Task: estimate the r²SCAN result for mode I cleavage on (211) in SrF2 (No. 225) (fluorite phase, cleavage across a 1.18 Å interlayer gap, exposing strontium and fluorine on each face).
Answer: traction (at a rigid opening of 1.05 Å) 10.7 GPa, traction (at a rigid opening of 1.4 Å) 8.57 GPa, traction (at a rigid opening of 1.9 Å) 5.84 GPa, traction (at a rigid opening of 2.6 Å) 3.19 GPa and traction (at a rigid opening of 3.6 Å) 1.35 GPa

Task: estimate the r²SCAN result for cleavage along a (111) plane doped with Rh at Ir sites in Ir (No. 225) (Rh coverage 3.91 atoms nm⁻² or 1 per 4 primitive 1×1 cells, no net cell charge, cleavage through a 2.22 Å interlayer gap).
Answer: traction (at a rigid opening of 0.25 Å) 36.6 GPa, traction (at a rigid opening of 0.45 Å) 41.8 GPa, traction (at a rigid opening of 0.65 Å) 38.3 GPa, traction (at a rigid opening of 0.9 Å) 30.1 GPa, traction (at a rigid opening of 1.4 Å) 15.1 GPa and traction (at a rigid opening of 2.2 Å) 4.34 GPa

Q: What does r²SCAN give for cleavage along a (10-10) plane doped with Sc at Ga sites in GaN (No. 186) (wurtzite-type, 1 Sc per 4 planar primitive cells (1.51 at./nm²), electrically neutral cell, fracture through the 1.84 Å gap between atomic planes, Ga and N in the outermost layer of each face)?
A: The traction (at a rigid opening of 0.25 Å) is 31.2 GPa, the traction (at a rigid opening of 0.45 Å) is 35.8 GPa, the traction (at a rigid opening of 0.65 Å) is 33.6 GPa, the traction (at a rigid opening of 0.9 Å) is 27.3 GPa, the traction (at a rigid opening of 1.4 Å) is 14.6 GPa and the traction (at a rigid opening of 2.2 Å) is 4.57 GPa.

Task: estimate the GGA-PBEsol result for (0001) cleavage through a layer of interstitial He in Co (No. 194) (He coverage 4.78 atoms nm⁻² or 1 per 4 primitive 1×1 cells, no net cell charge, cleavage through a 1.98 Å interlayer gap).
Answer: traction (at a rigid opening of 2.2 Å) 4.48 GPa

Q: What does r²SCAN give for (111) cleavage through a layer of interstitial H in Cu (No. 225) (H coverage 2.01 atoms nm⁻² or 1 per 9 primitive 1×1 cells, no net cell charge, cleavage through a 2.06 Å interlayer gap)?
A: The traction (at a rigid opening of 0.25 Å) is 17.7 GPa, the traction (at a rigid opening of 0.45 Å) is 21.1 GPa, the traction (at a rigid opening of 0.65 Å) is 20.1 GPa, the traction (at a rigid opening of 0.9 Å) is 16.7 GPa, the traction (at a rigid opening of 1.4 Å) is 9.75 GPa and the traction (at a rigid opening of 2.2 Å) is 3.66 GPa.

Q: What does r²SCAN give for mode I cleavage on (100) in LiF (No. 225) (lithium and fluorine in the top layer of each fracture surface, split between planes spaced 1.99 Å apart) (remark: may be a few % off, from the grid)?
A: The traction (at a rigid opening of 1.4 Å) is 2.49 GPa, the traction (at a rigid opening of 1.9 Å) is 0.82 GPa, the traction (at a rigid opening of 2.6 Å) is 0.03 GPa and the traction (at a rigid opening of 3.6 Å) is -0.09 GPa.

Task: estimate the r²SCAN result for cleavage along a (10-10) plane doped with Al at Ta sites in TaN (No. 187) (WC-type structure, 2.95 Al per nm² or 1 per 4 primitive surface cells, neutral cell, cleaved between planes 1.70 Å apart, N-terminated on one side and Ta-terminated on the other) (remark: r2SCAN probably overstates the clean faces' magnetism).
Answer: traction (at a rigid opening of 2.2 Å) 3.08 GPa

Task: estimate the r²SCAN result for mode I cleavage on (10-10) in Re (No. 194) (cleaved between atomic layers spaced 1.59 Å apart) (remark: in r2SCAN the structure is unstable, or nearly so, even before it's strained).
Answer: traction (at a rigid opening of 0.15 Å) 26.7 GPa, traction (at a rigid opening of 0.3 Å) 39.3 GPa, traction (at a rigid opening of 0.45 Å) 42.0 GPa, traction (at a rigid opening of 0.5 Å) 42.0 GPa, traction (at a rigid opening of 0.6 Å) 41.6 GPa and traction (at a rigid opening of 0.8 Å) 37.3 GPa